Computed values

We ran r2SCAN+rVV10 on rhombohedral Pt<sub>2</sub>SnSe<sub>6</sub> in R-3 and found that its density of states within about 0.4 eV of the Fermi level is 0.132 states/eV per atom.
We ran WC on CuPt in P4/mmm (remark: doubtful) and found that its density of states within about 0.4 eV of the Fermi level is 0.831 states/eV per atom.
We ran GGA-PBEsol on hexagonal AlRu<sub>3</sub>YSi in P-6m2 and found that its density of states within about 0.4 eV of the Fermi level is 0.927 states/eV per atom.
When Se7S in I4/mmm is calculated with GGA-PBEsol, the density of states within about 0.4 eV of the Fermi level is 0.546 states/eV per atom.